* Y₂Hf₂O₅Se₂ (No. 139), Hf monovacancy: r2SCAN with HSE06 band edges (remark: further charges may be stable) transition level above valence band (-3/-4) 0.88 eV, transition level below conduction band (-3/-4) 2.22 eV
* LiGeSe₂ (No. 2), Cl at the Se position, 2i, frac. coords. 0.26 0.66 0.07, growth conditions minimizing the defect's E_form: r2SCAN with HSE06 band edges (remark: further charges may be stable) formation energy with Fermi level in mid gap 0.85 eV
* monoclinic GaAlO₃ (No. 12), native Al interstitial: r2SCAN with HSE06 band edges (remark: further charges may be stable) transition level above valence band (+3/+1) 3.77 eV, transition level below conduction band (+3/+1) 1.37 eV
* C₈H₇CoN₃O₂S₂ (No. 2): r2SCAN+rVV10 net magnetic moment 0.00 μB/atom
* RbOs2O6 (Fd-3m), (210) surface, ending in RbO2 over O and Os2O2 and, on the other side, ending in O over Os2O2: DFT-r2SCAN mean surface energy 0.79 J/m², mean tensile surface stress averaged over directions -0.3 N/m
* LuYO3 (C2), (11-1) surface, ending in Lu2YO3 over LuO3, from the bulk band edges: DFT-HSE06 ionization energy 5.94 eV
* CsCl-type AgF(111) surface, outermost layer half a plane of F, subsurface Ag: DFT-r2SCAN surface energy 0.50 J/m2
* La6P2Te3S (C2/m), (001) surface, ending in La over Te, La, P, La, Te, La and P: r2SCAN+rVV10 work function 3.11 eV